Computed values

TmCrSi3 [P63/mmc] was studied in DFT-PBE, where its lattice parameter a equals 5.823 Å and its cell length c equals 5.515 Å.